First-principles data

| compound | symmetry | functional | band gap calculated with r2SCAN including spin-orbit coupling [eV] |
|---|---|---|---|
| GeBi2Po2Te2 | R-3m | r2SCAN with spin-orbit coupling | 0.00 |